Calculated properties

r2SCAN meta-GGA run on CoAl (No. 221), helium at an interstitial site, energetically preferred site, He with 2 neighboring Co (remark: run without spin, though r2SCAN would give the crystal moments) finished: smallest ħω of the three localized He modes in a rigid host lattice = 60 meV, ħω_2 of He in the frozen host (ω1 ≤ ω2 ≤ ω3) = 60 meV, ħω_max of the three He modes (fixed host) = 79 meV